crystal, symmetry, system, method, remark, result
rhombohedral CrS2, "R3m, no. 160", "two-dimensional (2D) nanosheet, layer count 2", rMGGAC, -, electron affinity 5.32 eV
orthorhombic Rb2Sr4Bi2O9F, "Pmmm, no. 47", middle pair, HSE06, -, calculated max. energy gap near E_F 1.696 eV
LiNbO3-type MgTiO3, R3c, "Ru substituting for Ti, 1 in 8", r2SCAN, -, total magnetic moment per cell 2 Bohr magnetons
trigonal Co4Pd3Ni3, "P3m1, no. 156", -, r2SCAN, -, cell parameter a 2.601 Å; lattice parameter c 20.77 Å
tetragonal Ba2Y2Bi2S, "I4/mmm, no. 139", "(100)-oriented surface, 10.3 Å thick film", HSE06, -, calculated band gap E_g 0.00 eV
Cs2FeNiC6N6, Fm-3m, "neutral N vacancy, 32-atom cell", r2SCAN, -, maximum atom-resolved spin moment 1.702 Bohr magnetons
monoclinic Sr4GaBi, "C2/c, no. 15", "(010)-oriented surface, 14.7 Å thick film", PBEsol, -, calculated band gap E_g 0.00 eV
tetragonal Ag12AlSn3, "P4/mmm, no. 123", -, PBEsol, doubtful, density of states N(E) averaged over approximately E_F ± 0.4 eV 0.271 states/eV per atom
Sr4Bi2O, I4/mmm, -, PBEsol, -, mean atomic volume 30.8 Å^3/atom
trigonal TiCoGe, "P31m, no. 157", -, AM05, -, density of states N(E) averaged over approximately E_F ± 0.4 eV 0.797 states/eV per atom; maximum atom-resolved spin moment 0.000 Bohr magnetons
cubic Ge3P4, "P-43m, no. 215", "neutral Cu interstitial, supercell size: 28 atoms, chemical potential limit: Ge-rich", rSCAN, doubtful: it includes the strain energy of another functional's geometry, E_f -0.64 eV
monoclinic Y2Pt6Si, "C2/m, no. 12", "(110)-oriented surface, 9.5 Å thick film", r2SCAN, -, work function 3.83 eV
MgMoIr2, P4/mmm, "Pd substituting for Ir, 1 in 16", mBEEF, doubtful: it includes the strain energy of another functional's geometry, energy of substitution -0.12 eV
K2YO6I, Fm-3m, -, MACE-MPA-0 (machine-learned potential), -, polycrystalline longitudinal sound velocity 6.710 km/s; polycrystalline transverse sound velocity 3.892 km/s; Θ_D (elastic) 526.1 K
chalcopyrite-type CuPN2, -, "Rh at the P position, with 25% rhodium", WC, -, calculated max. energy gap near E_F 0.695 eV; calculated occupied-unoccupied gap 0.067 eV
tetragonal TaPt9Cu2, "P4/mmm, no. 123", "neutral antisite Ta on the Cu sublattice, 24-atom supercell, referenced to the pure elements", PBEsol, -, E_f -2.93 eV